DFT results

Calculations on Ca3NdCu2Al2O10 (space group P21) with DFT-r2SCAN yield an elastic shear modulus of 59 GPa and an elastic modulus (E) of 155 GPa.

Calculations on Cu<sub>3</sub>ZnS<sub>4</sub> (space group P-43m) with DFT-r2SCAN yield an elastic shear modulus of 21 GPa and an elastic modulus (E) of 59 GPa.

With DFT-r2SCAN, we obtain for Zr<sub>2</sub>ZnIn<sub>3</sub> (space group Cmmm) an elastic shear modulus of 56 GPa and an elastic modulus (E) of 141 GPa.

With DFT-r2SCAN, we obtain for Mg<sub>4</sub>HgS<sub>5</sub> (space group R3m) an elastic shear modulus of 19 GPa and an elastic modulus (E) of 52 GPa.

With DFT-r2SCAN, we obtain for CdMo<sub>3</sub>Se<sub>4</sub> (space group P-1) an elastic shear modulus of 30 GPa and an elastic modulus (E) of 77 GPa.

With DFT-r2SCAN, we obtain for CsSnBi (space group Imm2) an elastic shear modulus of 6 GPa and an elastic modulus (E) of 16 GPa.

Calculations on Sc<sub>4</sub>TiN<sub>4</sub> (space group I4/m) with DFT-r2SCAN yield an elastic shear modulus of 123 GPa and an elastic modulus (E) of 301 GPa.

Calculations on Ra<sub>6</sub>Pt<sub>2</sub>TlBi (space group Pmn2<sub>1</sub>) with r²SCAN+rVV10 yield an elastic shear modulus of 10 GPa and an elastic modulus (E) of 27 GPa.

With DFT-r2SCAN, we obtain for Pd3Au2Cd (space group Cmmm) an elastic shear modulus of 41 GPa and an elastic modulus (E) of 114 GPa.

Calculations on TaW<sub>2</sub>As<sub>3</sub> (space group P-6m2) with r²SCAN+rVV10 yield an elastic shear modulus of 118 GPa and an elastic modulus (E) of 299 GPa.

Calculations on Co2AlGe2 (space group P-3m1) with r²SCAN+rVV10 yield an elastic shear modulus of 87 GPa and an elastic modulus (E) of 223 GPa.

Calculations on GdMnNi<sub>2</sub>Sb<sub>2</sub> (space group I-42d) with DFT-r2SCAN yield an elastic shear modulus of 47 GPa and an elastic modulus (E) of 122 GPa.

Calculations on Sc<sub>2</sub>Hf<sub>3</sub>N<sub>4</sub> (space group P-3m1) with DFT-r2SCAN yield an elastic shear modulus of 144 GPa and an elastic modulus (E) of 354 GPa.

With DFT-r2SCAN, we obtain for BaSr<sub>2</sub>Be<sub>4</sub>Si<sub>4</sub>B<sub>4</sub>O<sub>21</sub> (space group Pmn2<sub>1</sub>) an elastic shear modulus of 75 GPa and an elastic modulus (E) of 179 GPa.

Calculations on Tl<sub>2</sub>Hg<sub>2</sub>ZnS<sub>4</sub> (space group Pbcn) with r²SCAN+rVV10 yield an elastic shear modulus of 11 GPa and an elastic modulus (E) of 29 GPa.

Calculations on Sc5Te4Se (space group I4/mmm) with r²SCAN+rVV10 yield an elastic shear modulus of 30 GPa and an elastic modulus (E) of 78 GPa.

Calculations on MgZn<sub>7</sub>Pd<sub>2</sub>O<sub>10</sub> (space group Pmm2) with DFT-r2SCAN yield an elastic shear modulus of 38 GPa and an elastic modulus (E) of 105 GPa.

With DFT-r2SCAN, we obtain for Ba3Ta2Nb4Si4O26 (space group Cm) an elastic shear modulus of 70 GPa and an elastic modulus (E) of 169 GPa.

With r²SCAN+rVV10, we obtain for CsKIn<sub>2</sub>Sb<sub>8</sub> (space group P2) an elastic shear modulus of 10 GPa and an elastic modulus (E) of 26 GPa.

Calculations on TiRuSi (space group P-62m) with DFT-PBEsol yield an elastic shear modulus of 104 GPa and an elastic modulus (E) of 269 GPa.

Calculations on SrLa<sub>5</sub>BiS<sub>7</sub> (space group P1) with DFT-r2SCAN yield an elastic shear modulus of 32 GPa and an elastic modulus (E) of 81 GPa.

Calculations on CaHf5TiTaCo7Sb7As (space group R3m) with DFT-PBEsol yield an elastic shear modulus of 73 GPa and an elastic modulus (E) of 184 GPa.

With r²SCAN+U, we obtain for SrPbCu<sub>4</sub>O<sub>4</sub> (space group P2<sub>1</sub>/c) an elastic shear modulus of 15 GPa and an elastic modulus (E) of 42 GPa.

With r²SCAN+rVV10, we obtain for mercury(I) perrhenate (HgReO<sub>4</sub>) (space group P-1) an elastic shear modulus of 12 GPa and an elastic modulus (E) of 32 GPa.

Calculations on HgCdSi<sub>2</sub>As<sub>4</sub> (space group I-4) with DFT-r2SCAN yield an elastic shear modulus of 35 GPa and an elastic modulus (E) of 89 GPa.

Calculations on Ti<sub>8</sub>NbGa<sub>2</sub>SbH<sub>3</sub> (space group P4/mmm) with DFT-PBEsol yield an elastic shear modulus of 45 GPa and an elastic modulus (E) of 122 GPa.

Calculations on CsBa5Ta3Nb3O18 (space group Pmm2) with DFT-r2SCAN yield an elastic shear modulus of 105 GPa and an elastic modulus (E) of 265 GPa.

With DFT-r2SCAN, we obtain for Ra<sub>3</sub>Ac(BO<sub>3</sub>)<sub>3</sub> (space group R-3) an elastic shear modulus of 28 GPa and an elastic modulus (E) of 72 GPa.

Calculations on Pb2GaSbSe5 (space group Pnma) with DFT-r2SCAN yield an elastic shear modulus of 10 GPa and an elastic modulus (E) of 26 GPa.

With DFT-r2SCAN, we obtain for CaGa<sub>3</sub>N<sub>3</sub> (space group R3m) an elastic shear modulus of 102 GPa and an elastic modulus (E) of 248 GPa.

With DFT-r2SCAN, we obtain for Pd<sub>3</sub>TeO<sub>6</sub> (space group R-3) an elastic shear modulus of 85 GPa and an elastic modulus (E) of 219 GPa.

With DFT-r2SCAN, we obtain for RhIrAl<sub>6</sub> (space group P-6m2) an elastic shear modulus of 67 GPa and an elastic modulus (E) of 176 GPa.